Computed values

lithium titanium vanadium oxide Li₂TiVO₄ in P1̄ / r2SCAN / ΔEf: -2.7 eV atom⁻¹